interstitial O near the a-SiO2/a-InGaZnO4 interface (model 2), z = 1.1 Å into a-SiO2 (z = 0 at interface 2), bonding neighbors: q = +1, 1 In + 1 O, and q = -2, 3 In
functional: HSE
remark: one site in one model; the glass itself may hold the carrier; includes a wider rearrangement of the stack; the defect moves or rebonds away from this site; this method missed its lab check
defect level (0/-2) above E_V of a-InGaZnO4: 1.67 eV
conduction band minimum of amorphous InGaZnO4 minus the (0/-2) charge transition level: 0.96 eV
defect level (0/-2) above E_V of a-SiO2: 2.40 eV
conduction band minimum of amorphous SiO2 minus the (0/-2) charge transition level: 5.07 eV